When Ga on Al's site next to Hf on Al's site in wurtzite AlN in P63mc (charge 0, spin 1/2, about C1 symmetry, nucleus: N with 4 Al at 1.87 to 1.90 Å, 3.56 Å from the atom with the most spin) is calculated with r2SCAN on HSE06 geometries (remark: the sign means little, as η is near 1), the ¹⁴N nuclear quadrupole coupling constant is 0.15 MHz.